## 2H-BaNiO3 [P63/mmc]
HSE06 results
calculated direct band gap: 3.25 eV

## Suzuki-type Li6MgBr8 [Fm-3m]
r2SCAN+rVV10 results
magnetic moment per atom: 0.00 μB per atom